DFT results

At the PBEsol level, the Σ37 (743)[-111] symmetric tilt grain boundary in fcc Al (remark: the same calculation in r2SCAN missed its lab check) shows a GBE (grain boundary energy) of 0.545 J/m2. According to r2SCAN, the (20-23)[1-210] symmetric tilt grain boundary in AlB2-type TiB2 (remark: not checked against measurements) has a grain boundary energy (γ$_{gb}$) of 3.444 J/m2 and an interfacial excess volume per unit area of 0.29 Å. At the RPBE level, the asymmetric 41.0° grain boundary (1 -11 7)/(3 -3 1) (Σ57) in fcc Rh (remark: not checked against measurements) shows a grain boundary energy (γ$_{gb}$) of 1.41 J/m2. At the PBEsol level, fcc Cu [111]-tilt asymmetric GB ($\bar{9}$ 16 $\bar{7}$)/($\bar{1}$ 1 0) (25.9°) (remark: not checked against measurements) shows a grain boundary energy (γ$_{gb}$) of 1.03 J/m2. At the RPBE level, the (771) grain boundary (Σ = 99, symmetric tilt about [1$\bar{1}$0]) in f.c.c. silver (remark: the same calculation in r2SCAN missed its lab check; a lower structure may exist; may depend on the cell's size) shows a GBE (grain boundary energy) of 0.286 J/m2. At the r2SCAN level, the Σ21 (541)[-111] symmetric tilt grain boundary in bcc Nb (remark: this method missed its lab check) shows a grain boundary energy (γ$_{gb}$) of 0.91 J/m2 and an interfacial excess volume per unit area of 0.09 Å. At the r2SCAN level, the ($\bar{1}$21) twin interface in monoclinic ZrO$_2$ (remark: not checked against measurements; a lower structure may exist) shows a GBE (grain boundary energy) of 1.569 J/m2 and a grain boundary excess volume per unit area of 0.29 Å. At the r2SCAN level, the Σ25 (534)[11-2] symmetric tilt grain boundary in bcc Ta (remark: this method missed its lab check) shows a grain boundary energy (γ$_{gb}$) of 1.272 J/m2 and an interfacial excess volume per unit area of 0.12 Å. At the PBEsol level, the Σ11 (441)/(-2-25)[1-10] asymmetric tilt grain boundary in CsCl-type NiAl (remark: not checked against measurements) shows a GBE (grain boundary energy) of 0.991 J/m2. At the RPBE level, the Σ13 (111) twist grain boundary in fcc Ir (remark: the same calculation in r2SCAN missed its lab check) shows a GBE (grain boundary energy) of 0.828 J/m2. According to r2SCAN, the asymmetric 27.8° grain boundary (2 -8 7)/(-10 4 1) (Σ13) in L12 Al3Lu (remark: not checked against measurements; a lower structure may exist) has a grain boundary energy (γ$_{gb}$) of 1.03 J/m2. At the PBEsol level, the asymmetric ($\bar{1}$ 1 $\bar{8}$)/(7 1 2) grain boundary with a misorientation of 65° in C11b MoSi$_2$ (remark: not checked against measurements) shows a grain boundary energy (γ$_{gb}$) of 2.31 J/m2. At the r2SCAN level, the Σ3 (22-1)/(001)[1-10] asymmetric tilt grain boundary in CsCl-type RhAl (remark: not checked against measurements) shows a grain boundary energy (γ$_{gb}$) of 1.268 J/m2 and an interfacial excess volume per unit area of 0.35 Å. According to PBEsol, the Σ5 (210)[001] symmetric tilt grain boundary in CsCl-type RuAl (remark: not checked against measurements) has a GBE (grain boundary energy) of 1.248 J/m2. At the r2SCAN level, the Σ3 (22-1)/(001)[1-10] asymmetric tilt grain boundary in fluorite NiSi2 (remark: not checked against measurements) shows a grain boundary energy (γ$_{gb}$) of 0.653 J/m2 and an interfacial excess volume per unit area of 0.25 Å. At the HSE06 level, the Σ5 (110)/(7-10)[001] asymmetric tilt grain boundary in diamond-cubic Si (remark: not checked against measurements) shows a GBE (grain boundary energy) of 0.429 J/m2. According to r2SCAN, the Σ59 (553)[1-10] symmetric tilt grain boundary in CsCl-type IrAl (remark: not checked against measurements) has a grain boundary energy (γ$_{gb}$) of 1.461 J/m2 and an interfacial excess volume per unit area of 0.56 Å. At the PBEsol level, the Σ33(118)[1$\bar{1}$0] symmetric tilt GB in bcc W (remark: the same calculation in r2SCAN missed its lab check) shows a GBE (grain boundary energy) of 2.476 J/m2. According to PBEsol, (10$\bar{1}$4)[1$\bar{2}$10] STGB in hcp Ru (remark: the same calculation in r2SCAN missed its lab check) has a GBE (grain boundary energy) of 1.972 J/m2. At the PBEsol level, the Σ5 (310)[001] symmetric tilt grain boundary in rock-salt TaC (remark: not checked against measurements) shows a GBE (grain boundary energy) of 2.438 J/m2. At the PBEsol level, the Σ83 (119)[1-10] symmetric tilt grain boundary in rock-salt TiC (remark: not checked against measurements; a lower structure may exist) shows a GBE (grain boundary energy) of 2.084 J/m2. At the RPBE level, the WC-type WC (0001) twin boundary (remark: not checked against measurements) shows a GBE (grain boundary energy) of 0.704 J/m2. According to r2SCAN, a twin boundary on the (21$\bar{3}$4) plane of hcp Re (remark: this method missed its lab check) has a grain boundary energy (γ$_{gb}$) of 1.621 J/m2 and an interfacial excess volume per unit area of 0.16 Å. According to r2SCAN, the (211) twin boundary in C54 TiSi2 (with a the shortest axis and c the longest) (remark: not checked against measurements) has a grain boundary energy (γ$_{gb}$) of 1.61 J/m2 and an interfacial excess volume per unit area of 0.12 Å.